First-principles data

Q: What does r2SCAN give for Ta₄Fe₅Sb₄ [P4̄3m, No. 215]?
A: The net magnetization is 0.15 Bohr magnetons per atom.

Task: estimate the r2SCAN+U result for BiMnCrO₅ [Pbam, No. 55] (remark: the magnetic order is undecided).
Answer: net magnetization 0.75 Bohr magnetons per atom

Task: estimate the HSE06 result for LaIn3S6 [P21/m].
Answer: net magnetization 0.00 Bohr magnetons per atom

Q: What does r2SCAN give for Be2Al3BS8 [C2]?
A: The net magnetization is 0.00 Bohr magnetons per atom.

Q: What does r2SCAN give for SrAl3Si [I4mm]?
A: The net magnetization is 0.00 Bohr magnetons per atom.

Task: estimate the HSE06 result for tristrontium aluminate [P2₁2₁2, No. 18].
Answer: net magnetization 0.00 Bohr magnetons per atom

Task: estimate the r2SCAN result for Rb3Au2Br [I4/mmm].
Answer: net magnetization 0.00 Bohr magnetons per atom

Q: What does r2SCAN give for WSb2O6 [Fmm2]?
A: The net magnetization is 0.00 Bohr magnetons per atom.